Simulation summary

Task: estimate the PBEsol on HSE06 geometries result for Si on Hf's site next to Y on Hf's site in monoclinic HfO2 [P21/c] (charge 0, spin 1/2, about C1 symmetry, nucleus: Hf with 7 O at 2.05 to 2.23 Å, 2.16 Å from the atom with the most spin) (remark: a lower, rearranged state exists; the isotropic part lacks core polarization).
Answer: isotropic ¹⁷⁷Hf hyperfine coupling a -8.37 MHz and axial ¹⁷⁷Hf hyperfine coupling b (A∥ = a + 2b) -0.38 MHz

Q: What does r2SCAN+rVV10 give for the reaction Zn(CF3COO)2* → Zn vacancy + Zn(CF3COO)2(g) at a top Zn atom (originally bonded to 5 F) on ZnF2(110) (1.65 nm² cell) (remark: not checked against measurements; a state may be metastable)?
A: The desorption energy of the etch product is 4.30 eV.

Task: estimate the r2SCAN+rVV10 result for a neutral Ca atom on Ga's site in H-covered GaN(000-1) surface (H on three top atoms in four, 1.05 nm² cell) (remark: this method missed its lab check; may include the trapping of the dopant's carrier; the polar slab has an unscreened field).
Answer: segregation energy from the sixth atomic layer to the second atomic layer (negative if favourable) -0.89 eV

Q: What does r²SCAN give for an O atom (bonded to 3 In and 1 Ga; 2.59 Å from the defect) at interstitial H (charge +1; as a hydroxyl; nearest metals In at 2.5 Å, In at 2.5 Å, In at 2.6 Å, In at 2.9 Å and Ga at 3.0 Å) in amorphous ternary oxide containing indium and gallium in a mole ratio of 2 to 1 (remark: not checked against measurements; a learned potential made the glass; without the cell's charged background, about 0.2 eV higher per unit of positive charge; with the core hole its sign may differ)?
A: The initial-state O 1s binding-energy shift (relative to its element's mean in the defect-free film) is 0.14 eV and the initial-state O 1s binding-energy shift (relative to the same atom without the defect) is -0.07 eV.

Task: estimate the PBEsol result for Sb on Pt's site at the 1/2⟨110⟩ 60° dislocation in Pt [Fm-3m] (Burgers vector 1/2⟨110⟩, line along ⟨110⟩, glide plane (111), one defect per 8.3 Å of line).
Answer: distance from Sb to its nearest atom (in the bulk) 2.77 Å and Löwdin charge of Sb (in the bulk) 0.15 e

Q: What does RPBE on r2SCAN+rVV10 geometries give for a short-circuited TiN(111)/HfO2(001)/TiN(111) capacitor with a polar Pca2_1 film and Ti-terminated electrodes (8 cation planes thick, rock-salt TiN strained to fit the film, abrupt single-domain model, polarization counted from cubic fluorite, with 1/2 F added for each outermost cation at its top interface, polarized toward the top interface) (remark: not checked against measurements)?
A: The shift of the top interface's electron barrier from the stoichiometric interface's is -0.45 eV.

Q: What does r2SCAN on HSE06 geometries give for the P_Si-H_i associate in hafnium orthosilicate [I41/amd, no. 141] (charge -1, spin 1/2, about C1 symmetry, nucleus: O with 1 Si at 1.63 Å and 2 Hf at 2.12 to 2.27 Å, 3.17 Å from the atom with the most spin) (remark: this charge is never the stable one; in a test radical the isotropic part was over 25% off the all-electron value)?
A: The isotropic ¹⁷O hyperfine coupling a is -20.2 MHz and the axial ¹⁷O hyperfine coupling b (A∥ = a + 2b) is -3.35 MHz.

Task: estimate the HSE06 (partly with r2SCAN force constants) + T-matrix and Boltzmann transport result for Cr_Ga in gallium(III) arsenide (neutral, 3 unpaired electrons, 1e20 defects/cm³) (remark: the same calculation in r2SCAN missed its lab check; leaves out scattering by the defect's spin or reorientation; rough, as its electronic state depends on the k-points; rough, as an atom is too loosely held to be harmonic).
Answer: reduction of the lattice thermal conductivity at 300 K 64 % and added thermal resistivity at 300 K 39 m K/kW

Task: estimate the LAK on r2SCAN geometries result for an In atom (bonded to 5 O; 3.18 Å from the defect) at an O vacancy with one H 3.9 Å away (charge +1; as H on metal; the missing O was bonded to 1 In and 3 Zn; the metals nearest to the vacant site are Zn at 2.0 Å, Zn at 2.1 Å, Zn at 2.4 Å, In at 2.5 Å and In at 3.0 Å) in amorphous In-Ga-Zn oxide (In:Ga:Zn = 3:1:1) (remark: such values missed their lab check, which had only other elements; a learned potential made the glass).
Answer: quadrupole coupling C_Q of ¹¹⁵In 254 MHz

Task: estimate the DD-PBE0 on HSE06 geometries result for C on Si's site next to Ge on Si's site in β-Si3N4 [P63/m] (charge +1, spin 1/2, about C1 symmetry, nucleus: N with 2 Si at 1.72 to 1.73 Å, with the most spin).
Answer: isotropic ¹⁴N hyperfine coupling a 24.2 MHz, axial ¹⁴N hyperfine coupling b (A∥ = a + 2b) 37.3 MHz, quadrupole coupling eQVzz/h of ¹⁴N 5.08 MHz and net spin on the atom (in its Voronoi cell) 0.782 electrons

Q: What does LAK on r2SCAN geometries give for an O atom (bonded to 4 In at 2.11 to 2.49 Å) (the lower in coupling of 2 such) in amorphous ternary oxide containing indium and zinc in a mole ratio of 5 to 1 (defect-free, quenched sample 5) (remark: such values missed their lab check; a learned potential made the glass; the sign means little, as η is near 1)?
A: The quadrupole coupling C_Q of ¹⁷O is -2.61 MHz.

Task: estimate the optB88-vdW//rev-vdW-DF2 result for the surface reaction AlH(CH3)F_ads → AlH(CH3)_ads + F_ads on RuAl(110), Al/Ru termination (remark: the same calculation in rev-vdW-DF2 missed its lab check; the top lies below the separated reactants or products).
Answer: activation barrier from the adsorbed reactant 0.45 eV and energy of the transition state relative to the gas-phase reactant -2.27 eV

Task: estimate the CCSD(T)//ωB97X-D3(BJ) result for the gas-phase dissociative ionization e⁻ + HfF4(PH3) → HfF4 + PH3⁺ + 2 e⁻ (remark: not checked against measurements).
Answer: thermochemical threshold energy at 0 K 10.22 eV

Task: estimate the RPBE result for a 4-atom Zn cluster on Mo(110), with half a layer of O in threefold hollows (2×1) (lowest form found, unreacted with the surface) (remark: the same calculation in r2SCAN+rVV10 missed its lab check; a larger cell may hold a lower, longer shape; rests on an intact structure that is metastable against reacting with the surface; the flat form isn't level).
Answer: binding energy per atom against isolated adatoms (positive if bound) 0.11 eV, energy to detach one atom as an isolated adatom -0.06 eV, energy per atom relative to the bulk metal 0.28 eV, binding energy per atom against free atoms (positive if bound) 0.46 eV and energy to split into adsorbed clusters of 2 and 2 atoms 0.00 eV

Q: What does r2SCAN on r2SCAN+rVV10 geometries give for a surface W atom (bonded to 10 W, and to Al of the adsorbate; level with the adsorbate-free surface's top heavy atom; one of 2 alike) beside the adsorbed product of the step AlHMe2 → AlMe2* + H* on W(110) (clean surface) (coverage 0.88 per nm²) (remark: the product may have lower forms)?
A: The Bader charge of W (ground state) is -0.41 e, the Bader charge of W (with the core hole, counting its charge) is -1.03 e and the range of the initial-state W 4f7/2 shifts over the like atoms (highest less lowest) is 0.14 eV.

Task: estimate the HSE06-D3(BJ)//r2SCAN+rVV10 result for the etch step *In + *OH + HF(g) → *In-F + H2O(g) (HF turning OH into H2O) on bixbyite-phase In2O3(111) after hydroxylation, with 3.4 μ-OH per nm² (1.78 nm² cell) (remark: not checked against measurements; includes a rearrangement after desorption).
Answer: desorption energy of the gaseous product 0.86 eV

Task: estimate the r²SCAN result for the Sc_Al-N_i associate in aluminum nitride (charge -1, Cs symmetry, local vibrational mode: the 2nd highest of 2, mainly a stretch of Al-N) (remark: may lie within the host's longitudinal optical band).
Answer: share of the mode's kinetic energy (on an N 1.48 Å from the defect's N) 0.29, share of the mode's kinetic energy (on the defect's N) 0.29, share of the mode's kinetic energy (on a nearby Al) 0.09, share of the mode's kinetic energy (on an Al 1.76 Å from the defect's N) 0.09 and angle of the motion from the c axis (for the defect's N) 65 degrees

Task: estimate the PBE0-D3(BJ) on r2SCAN+rVV10 geometries result for one HF molecule in amorphous GeO2 (at one cell's lowest site, centred 2.54 Å from the nearest atom of the undisturbed glass, closest contact H to O 1.59 Å) (remark: not checked against measurements; a learned potential made the glass).
Answer: solution energy (from the free gas, negative if bound) -0.44 eV

Q: What does PBEsol on HSE06 geometries give for the La_Al-O_i associate in alpha-aluminium oxide [R-3c, no. 167] (charge -1, spin 1/2, about C1 symmetry, nucleus: Al with 7 O at 1.84 to 2.12 Å, 1.85 Å from the atom with the most spin) (remark: this charge is never the stable one; the isotropic part lacks core polarization)?
A: The isotropic ²⁷Al hyperfine coupling a is -19.8 MHz and the axial ²⁷Al hyperfine coupling b (A∥ = a + 2b) is 1.30 MHz.

Q: What does harmonic transition-state theory on rev-vdW-DF2 give for the surface reaction Si3H8_ad → SiH3SiHSiH3_ad + H_ad on Si-terminated Mo3Si(110) in the presence of 5.9 coadsorbed I per nm² (1.35 nm² cell) (remark: this method missed its lab check on clean surfaces' barriers; it may split as it lands; the layer rearranges into a higher form than its reference, and a lower one may exist)?
A: The log10 of the forward rate constant in s⁻¹ (200 °C) is -0.5, the log10 of the forward rate constant in s⁻¹ (300 °C) is 1.3 and the log10 of the forward rate constant in s⁻¹ (400 °C) is 2.6.

Q: What does ωB97M-V/SMD//B3LYP-D4 give for the aqueous cleavage of the Si-Si bond of SiH2(SiH3)-SiH3 (a cluster model of silicon) by OH⁻ (4 further explicit waters, etchant at 1 mol/L, associative path) (remark: this method missed its lab check; the change with temperature is unreliable)?
A: The Gibbs energy barrier at 80 °C (largest rise from the reactants or any minimum reached first) is 57.6 kJ/mol and the log10 of the Eyring rate per bond in s⁻¹ (80 °C, 1 mol/L of etchant) is 4.3.

Task: estimate the PBEsol on r2SCAN geometries result for Mn impurity in hafnium diboride [P6/mmm, no. 191] (rich limits set by the pure elements or spontaneous vacancies, ignoring other compounds) (remark: not checked against measurements; may not be converged with the cell's size; this route is in doubt).
Answer: equilibrium activation energy of diffusion as an interstitial, from its most stable site (Hf-rich) 6.47 eV and equilibrium activation energy of diffusion as an interstitial, from its most stable site (B-rich) 9.71 eV

Q: What does LDA on r2SCAN+rVV10 geometries give for a free-standing wurtzite (P6_3mc) ZnO(0001) slab with 10 cation layers (2×2 cell, with 2 × (OH⁻ added on the positive face and H⁺ added on the negative face) per 36 Å² cell) (remark: not checked against measurements)?
A: The surface energy (mean of both faces, relative to the crystal and free H2O at 0 K) is 0.49 J/m², the energy relative to the bulk wurtzite (P63mc) phase and free H2O at 0 K is 55.6 meV per cation and the energy change from the bare film (per pair of charges put on the faces, taking up H2O, negative if favorable) is -3.096 eV.

Q: What does r2SCAN+rVV10 give for Hf0.5Zr0.5O2 in the polar orthorhombic (Pca2₁) phase with anion-site N (3.12%) and compensating vacancies on 1.56% of the O sites ((111) film at 0% biaxial strain, one quasi-random Hf16Zr16O61N2 cell) (remark: not checked against measurements)?
A: The lattice constant a is 5.255 Å, the lattice constant b is 5.043 Å and the lattice constant c is 5.081 Å.